Formula; Symmetry; Theory; Result
K2Na2Eu4Ta2O13; C2/c, #15; r2SCAN; "formation energy relative to the convex hull 0.0 meV/atom; E_coh per atom 5.74 eV atom⁻¹; density 6.32 g/cm3; formation energy with SOC -2.905 eV atom⁻¹"
Mg2MnNi2; Immm; r2SCAN; "spectral width of the hyperbolic regime 0.00 eV; ⟨ε2^inter⟩ (800–2500 nm) 32"
La2Y3In4; P21/c, #14; r2SCAN; atomic volume 31 Å3/atom
CaPd12B4; Im-3, #204; r2SCAN; "Ca 3d PDOS at EF (states/eV/Ca atom) 0.25; Pd 4d PDOS at EF (states/eV/Pd atom) 0.20; B 2p PDOS at EF (states/eV/B atom) 0.25"
Hf3ZrP4; P3m1; r2SCAN; "dNN(Hf–P) 2.55 Å; dNN(Zr–P) 2.58 Å"
CaYCo4; F-43m, #216; r2SCAN; E_form 0.0 eV atom⁻¹
C14H13IN2O3; P-1, #2; r²SCAN+rVV10; energy separation between the two highest valence bands 0.04 eV
GaBO3; Pnma; r2SCAN; "bulk-to-shear modulus ratio 2.04; longitudinal wave speed cL 8.34 km s⁻¹; sound velocity vT (shear mode) 4.54 km s⁻¹; vm 5.07 km s⁻¹; Debye temperature (ΘD) 730 K; glass limit of κ_lat 2.3 W/mK"
BaIn2Bi2; P63/mmc; r²SCAN+rVV10; "barycentre of the filled part of the Bi 6s band referenced to the Fermi energy -11.12 eV; 6p orbital population per Bi atom (occupied states) 3.9; barycentre of the filled part of the Bi 6p band referenced to the Fermi energy -2.49 eV"
LaRhPdGe2; P4/nmm, #129; r2SCAN; "L* (CIELAB colour) 76; color coordinate a* 1; b* (CIELAB color) 3; CIELAB chroma 3"
AgNbMoO6; P-31c, #163; HSE06; "computed minimum direct energy gap 2.20 eV; computed Eg^SOC 1.98 eV"
Cs2LaAcO4; P2/m, #10; r2SCAN; "density of states effective mass for electrons 0.61 m0; effective density of states in the conduction band at 300 K 1.2e+19 cm⁻³; CB1–CB2 separation 0.15 eV; effective mass of holes 1.3 m0; hole density-of-states effective mass 2.1 m0; NV (300 K) 7.5e+19 cm⁻³"
MnFe2(PO4)2·2H2O; P-1, #2; r²SCAN+U; E_form -1.9 eV atom⁻¹
Co3B7O13Br; F222; r²SCAN+U; net magnetic moment μ 0.0 μB per atom
Fe3Co4Ge2; P-3m1, #164; r2SCAN; "EFG Vzz (Ge) 0.30 ×10²¹ V/m²; ηQ(Ge) 0.00; absolute value of the nuclear quadrupole coupling constant of germanium 1.44 MHz; max. NQR freq. (Ge) 0.241 MHz"
RbNbO3; P-1; r²SCAN shifted to the HSE06 gap; "n(0) 1.86; ε∞ 3.47; refractive index at a wavelength of 589 nm 1.90; Δn(λ → ∞) 0.051; Δn(589 nm) 0.054; Vd 33"